HSE gives monoclinic K5NbP4Sr [Cc, #9] a calculated least direct gap of 2.01 eV and a calculated band gap with spin-orbit coupling of 1.96 eV.